| compound | space group | functional | result |
|---|---|---|---|
| BeTe | P-3m1, trigonal | r²SCAN+SOC | valence-band spin-splitting energy 0.00 meV; spin-splitting parameter α of the valence band 0.00 eV Å; spin-orbit-induced spin splitting in the conduction band 0.00 meV; spin-splitting coefficient α for conduction electrons 0.00 eV Å |
| Fr2Rh3O4 | Fmmm, orthorhombic | r2SCAN | formation energy from the elements -1.0 eV/atom |